Computed values

Task: estimate the HSE06 result for In$_{2}$Al$_{2}$N$_{3}$P in No. 8 (+1.5% uniaxial strain along [001]).
Answer: theoretical smallest direct gap 0.481 eV, energy relative to the unstrained cell 1.850 meV/atom and uniaxial stress, positive in tension 2.718 GPa

In experiments on unstrained BaMoO4 (scheelite, I41/a), the optical gap is 4.47 eV (powder, ball-milled 30 min at 850 rpm, crystallite size 27 nm, UV-Vis absorption).
Task: estimate the DD-r2SCANH result for scheelite-type BaMoO4 in I41/a (+0.8% uniaxial strain along [100]).
Answer: theoretical smallest direct gap 7.037 eV

Q: What does HSE06 give for TlAlPAs in R3m?
A: The theoretical smallest direct gap is 0.748 eV.

Task: estimate the WC result for ordered Mg$_{0.5}$Cd$_{0.5}$S$_{0.5}$Se$_{0.5}$ in No. 25 (at 0.5 GPa).
Answer: theoretical smallest direct gap 1.521 eV